Computed values

GeCu2O4 (space group #15), +2.4% uniaxial strain along [100] by r²SCAN+D3(BJ) => magnetic moment 0.0 μB/atom
LaAuS2O (space group #4) by DFT-r2SCAN => mean O NN distance 2.059 Å, mean S NN distance 2.329 Å